Simulation summary

* Nb$_5$Ru$_3$ (110) (space group P4/mmm, no. 123), slab thickness = 6.7 Å: HSE06 density of states within about 0.2 eV of the Fermi level 0.654 states/eV per atom